DFT results

DFT-r2SCAN predicts that NbVO5 (Cc) (+3% uniaxial strain along [010]) has a lattice parameter a of 12.27 Å, a b of 4.924 Å, a unit cell dimension c of 5.459 Å, a ρ of 4.660 g/cm³, an average nearest-neighbour interatomic distance of 1.774 Å and a shortest O–X distance (X in the first shell) of 1.628 Å.
GFN1-xTB (tight binding) predicts that Pd7Tl (Fm-3m) has a bulk elastic modulus of 126 GPa.
HISS predicts that TaCo4Si5 (P4/mmm) (on the lattice of TaCo4Al5) has a density of states within about 0.2 eV of the Fermi energy of 0.194 states/eV per atom, an electron spin polarization in an energy window around EF of 38.81 % and a maximum site-projected spin moment of 1.215 μ_B.
PET-MAD-S 1.6 (machine-learned potential) gives Ga2AlSb2P (Imm2, #44) a θD from elastic constants of 306.6 K.
DFT-PBEsol predicts that KAlS2 (C2, #5) has a CBM effective mass of 0.37 m₀.
DFT-r2SCAN gives Gd6UO12 (R-3) a cell volume per atom of 14.7 Å³/atom.
DFT-HSE06 gives HfCo7 (P-6m2, #187) (remark: doubtful: it relaxed to a cell whose proportions differ from the given one's by over 8%) a theoretical E_gap of 0.00 eV.
DFT-PBEsol predicts that Mn2TiS4 (Cm, #8) ((001) plane strained biaxially by +1.6%, remaining dimensions unchanged) has a total magnetic moment per atom of 0.53 μB/atom.
DFT-PBEsol gives MnCo3Ga2 (P-3m1) (-1.2% uniaxial strain along [1-100]) (remark: doubtful) an electron spin polarization in an energy window around EF of 39.97 %.
DFT-HSE06 gives V2Pb (I4/mmm, #139) (remark: doubtful: it includes the strain energy of another functional's geometry) a formation enthalpy of 0.19 eV/atom.
DFT-r2SCAN gives Hg4S2SeTe (P-4m2, #115) a cell volume per atom of 29.3 Å³/atom.
DFT (LDA) gives Sc2MnNi3 (Cmmm, #65) (under uniaxial strain of +1.6% in the [001] direction) a theoretical E_gap of 0.00 eV.